DFT results

Task: estimate the HISS result for Pd2NiGe4 (R-3m).
Answer: N(E) within ~0.2 eV of EF 0.284 states/eV per atom

Q: What does r2SCAN+rVV10+SOC give for Ga2InRhSc4 (11-20) (R-3m) (7.1 Å film)?
A: The N(E) within ~0.2 eV of EF is 0.785 states/eV per atom.

Task: estimate the GGA-PBEsol result for Nb8Sn (I4/mmm).
Answer: N(E) within ~0.2 eV of EF 1.095 states/eV per atom, Hill shear modulus 39.04 GPa, Young's modulus E in the Hill approximation 108.9 GPa, elastic constant C11 210.4 GPa, elastic constant C12 164.5 GPa and elastic constant C13 138.7 GPa

Q: What does r2SCAN+rVV10 give for LaNiP2Rh (1 0 0) (P4/nmm) (8.1 Å film)?
A: The N(E) within ~0.2 eV of EF is 0.428 states/eV per atom.

Task: estimate the GGA-PBEsol result for the (11-20) surface of Ta3AsP2 (P-6m2) (8.3 Å film).
Answer: N(E) within ~0.2 eV of EF 0.530 states/eV per atom

Task: estimate the optPBE-vdW result for HfSb2 (1 0 1) (I4/mcm) (9.0 Å film).
Answer: N(E) within ~0.2 eV of EF 0.403 states/eV per atom

Q: What does HSEsol give for TiMoReS6 (Cm)?
A: The N(E) within ~0.2 eV of EF is 0.111 states/eV per atom.

Task: estimate the HSE06 hybrid DFT result for Hf2Zn3 (0 0 1) (Cmcm) (4.2 Å film).
Answer: N(E) within ~0.2 eV of EF 0.927 states/eV per atom

Task: estimate the r2SCAN-L result for BaGe4Pd4 (I4/m).
Answer: N(E) within ~0.2 eV of EF 0.323 states/eV per atom

Task: estimate the HSE06 hybrid DFT result for a thin (100)-oriented layer of PSiTa (about 8 Å thick (on the ordered crystal's own axes), with W for the outermost Ta).
Answer: N(E) within ~0.2 eV of EF 0.181 states/eV per atom

Q: What does HSE06 hybrid DFT give for Mo3W4 (0 0 1) (C2/m) (15.6 Å film)?
A: The N(E) within ~0.2 eV of EF is 0.515 states/eV per atom.

Q: What does r2SCAN meta-GGA give for orthorhombic B2Ru (1 0 0) (14.3 Å film)?
A: The N(E) within ~0.2 eV of EF is 0.242 states/eV per atom.